Simulation summary

We ran DFT-PBEsol on SrMg2Ag3 (P6/mmm) and found that its near-Fermi-level density of states (DOS, window half-width ≈ 0.2 eV) is 0.399 states/eV per atom, its direction-averaged Drude plasma frequency is 6.290 eV, its ωp (basal plane) is 5.449 eV, its c-axis unscreened plasma energy is 7.702 eV, its ρ0λ averaged over transport directions is 11.46 10⁻¹⁶ Ω m² and its ab-plane ρ × λ is 14.70 10⁻¹⁶ Ω m².
We ran WC on ZnYGaSn (Pmmm) and found that its near-Fermi-level density of states (DOS, window half-width ≈ 0.2 eV) is 0.449 states/eV per atom.